When the (110) surface of Ba2Sn3O8 (C2/m) (5.7 Å film) is calculated with HSE, the mean distance to the nearest neighbour is 2.101 Å, the distance between the film's outermost nuclei is 3.946 Å and the shortest distance between two atoms is 1.924 Å.

When a free-standing 2D crystal of PdNb2S6 (C2/m) (1-layer) is calculated with r2SCAN+D3(BJ), the mean distance to the nearest neighbour is 2.399 Å, the height between the outermost atoms is 3.639 Å, the lattice constant a is 3.273 Å and the lattice constant b is 18.15 Å.

We ran r²SCAN on the (110) Mg4CuO5 surface (I4/mmm) (6.3 Å slab) and found that its mean distance to the nearest neighbour is 2.063 Å, its distance between the film's outermost nuclei is 4.422 Å and its shortest distance between two atoms is 2.001 Å.

We ran r²SCAN on the (010) Rb2TiF5 surface (Immm) (6.3 Å slab) and found that its mean distance to the nearest neighbour is 2.116 Å, its distance between the film's outermost nuclei is 5.254 Å and its shortest distance between two atoms is 1.885 Å.

We ran r²SCAN on the (100) SrZn2Al5 surface (Immm) (10.4 Å slab) and found that its mean distance to the nearest neighbour is 2.627 Å, its distance between the film's outermost nuclei is 8.518 Å and its shortest distance between two atoms is 2.509 Å.

We ran r²SCAN on the (100) surface of TaW5 (C2/m) (4.8 Å film) and found that its mean distance to the nearest neighbour is 2.627 Å, its distance between the film's outermost nuclei is 2.984 Å and its shortest distance between two atoms is 2.586 Å.

When the (10-10) ScIrSn surface (P-62m) (19.5 Å slab) is calculated with r²SCAN, the mean distance to the nearest neighbour is 2.736 Å, the distance between the film's outermost nuclei is 17.75 Å and the shortest distance between two atoms is 2.683 Å.

When the (100) Sc2Zn2Sn surface (P4/mbm) (13.6 Å slab) is calculated with r²SCAN, the mean distance to the nearest neighbour is 2.668 Å, the distance between the film's outermost nuclei is 12.38 Å and the shortest distance between two atoms is 2.411 Å.

When the (001) surface of NiSe (P42/mnm) (10.7 Å film) is calculated with r²SCAN, the mean distance to the nearest neighbour is 2.251 Å, the distance between the film's outermost nuclei is 9.147 Å and the shortest distance between two atoms is 2.218 Å.

We ran GGA-PBEsol on the (110) surface of Ca2Zn3Ge (Pmc21) (7.6 Å film) and found that its mean distance to the nearest neighbour is 2.669 Å, its distance between the film's outermost nuclei is 6.519 Å and its shortest distance between two atoms is 2.439 Å.

We ran HSE on the (100) NaAlSe2 surface (I4/mcm) (15.1 Å slab) and found that its mean distance to the nearest neighbour is 2.590 Å, its distance between the film's outermost nuclei is 14.24 Å and its shortest distance between two atoms is 2.403 Å.

When the (100) surface of BaPd2GeAs (I4/mmm) (6.6 Å film) is calculated with r²SCAN, the mean distance to the nearest neighbour is 2.681 Å, the distance between the film's outermost nuclei is 4.804 Å and the shortest distance between two atoms is 2.466 Å.

When the (010) NbFeGe surface (Pnma) (5.7 Å slab) is calculated with r²SCAN, the mean distance to the nearest neighbour is 2.425 Å, the distance between the film's outermost nuclei is 4.391 Å and the shortest distance between two atoms is 2.390 Å.

We ran r²SCAN on the (110) La3Ni3Ge2 surface (Cmcm) (7.8 Å slab) and found that its mean distance to the nearest neighbour is 2.584 Å, its distance between the film's outermost nuclei is 5.962 Å and its shortest distance between two atoms is 2.391 Å.

When the (11-20) surface of Ag2PdSn (P-6m2) (6.0 Å film) is calculated with r²SCAN, the mean distance to the nearest neighbour is 2.750 Å, the distance between the film's outermost nuclei is 4.667 Å and the shortest distance between two atoms is 2.664 Å.

We ran GGA-PBEsol on a (110) film of MnFeAl2 (about 8 Å thick, with Ru for the outermost Fe) and found that its mean distance to the nearest neighbour is 2.510 Å, its height between the outermost atoms is 6.737 Å and its distance from a replaced site to the nearest atom of the rest of the film is 2.517 Å.

We ran r²SCAN on the (101) surface of Ti5GeSb2 (I4/mcm) (11.5 Å film) and found that its mean distance to the nearest neighbour is 2.668 Å, its distance between the film's outermost nuclei is 10.20 Å and its shortest distance between two atoms is 2.565 Å.

We ran r²SCAN on the (101) Ca4La2As3O2 surface (I4/mmm) (8.9 Å slab) and found that its mean distance to the nearest neighbour is 2.530 Å, its distance between the film's outermost nuclei is 8.451 Å and its shortest distance between two atoms is 2.272 Å.

We ran HSE on the (010) In2GaP2As surface (Cm) (8.2 Å slab) and found that its mean distance to the nearest neighbour is 2.431 Å, its distance between the film's outermost nuclei is 6.849 Å and its shortest distance between two atoms is 2.325 Å.

When the (001) rocksalt AgF surface (7.3 Å slab) is calculated with GGA-PBEsol, the mean distance to the nearest neighbour is 2.437 Å, the distance between the film's outermost nuclei is 5.029 Å and the shortest distance between two atoms is 2.428 Å.

When a (101)-oriented film of Pt4Ag (slab thickness ca. 10 Å, Miller indices {531} in the underlying cubic lattice, Rh substitution at the outermost Pt positions) is calculated with GGA-PBEsol, the mean distance to the nearest neighbour is 2.631 Å, the height between the outermost atoms is 8.720 Å and the distance from a replaced site to the nearest atom of the rest of the film is 2.565 Å.

We ran GGA-PBEsol on the (110) Sr2Pb surface (Pnma) (9.1 Å slab) and found that its mean distance to the nearest neighbour is 3.275 Å, its distance between the film's outermost nuclei is 8.066 Å and its shortest distance between two atoms is 3.166 Å.

We ran r²SCAN on the (110) IrCo4Al5 surface (P4/mmm) (6.1 Å slab) and found that its mean distance to the nearest neighbour is 2.437 Å, its distance between the film's outermost nuclei is 4.294 Å and its shortest distance between two atoms is 2.377 Å.

We ran r²SCAN on the (110) surface of Ti2Pt2InBi (I-42d) (8.8 Å film) and found that its mean distance to the nearest neighbour is 2.604 Å, its distance between the film's outermost nuclei is 7.399 Å and its shortest distance between two atoms is 2.492 Å.

We ran HSE on the (010) InGaAl3Sb5 surface (Imm2) (8.8 Å slab) and found that its mean distance to the nearest neighbour is 2.672 Å, its distance between the film's outermost nuclei is 7.329 Å and its shortest distance between two atoms is 2.635 Å.

When a (001)-oriented film of WAl (thickness ≈ 11 Å, Si substituted for the outermost Al) is calculated with GGA-PBEsol, the mean distance to the nearest neighbour is 2.632 Å, the height between the outermost atoms is 9.025 Å and the distance from a replaced site to the nearest atom of the rest of the film is 2.594 Å.

We ran GGA-PBEsol on the (100) Cs2AgBiCl6 surface (I4/m) (7.5 Å slab) and found that its mean distance to the nearest neighbour is 2.674 Å, its distance between the film's outermost nuclei is 7.251 Å and its shortest distance between two atoms is 2.336 Å.

We ran GGA-PBEsol on the (110) surface of TiFe3Al2 (P4/mmm) (12.2 Å film) and found that its mean distance to the nearest neighbour is 2.447 Å, its distance between the film's outermost nuclei is 10.68 Å and its shortest distance between two atoms is 2.396 Å.

We ran HSE on the (311) fluorite CaF2 surface (9.8 Å slab) and found that its mean distance to the nearest neighbour is 2.219 Å, its distance between the film's outermost nuclei is 8.909 Å and its shortest distance between two atoms is 2.106 Å.

We ran r²SCAN on the (001) NiAuSn2 surface (Pmmn) (9.0 Å slab) and found that its mean distance to the nearest neighbour is 2.618 Å, its distance between the film's outermost nuclei is 6.506 Å and its shortest distance between two atoms is 2.582 Å.

We ran HSE on the (010) surface of RhNbO4 (P2/c) (5.7 Å film) and found that its mean distance to the nearest neighbour is 1.872 Å, its distance between the film's outermost nuclei is 4.564 Å and its shortest distance between two atoms is 1.831 Å.

When a free-standing 2D crystal of Hf2ZrS3Se3 (P31m) (2 monolayers) is calculated with HSE06+D3, the mean distance to the nearest neighbour is 2.580 Å, the height between the outermost atoms is 9.223 Å and the mean spacing of the layers is 6.231 Å.